Calculated properties

ordered In0.25Ga0.75AlO3 in #146 / PBEsol (remark: doubtful: the cell and its end members may not have kept one structure) / mixing energy relative to GaAlO3 and InAlO3 in the R3c structure: 15.49 meV per atom
ordered In0.5Ga0.5AlO3 in #146 / MACE-MPA-0 (machine-learned potential) (remark: doubtful: the cell and its end members may not have kept one structure) / mixing energy relative to GaAlO3 and InAlO3 in the R3c structure: 15.21 meV per atom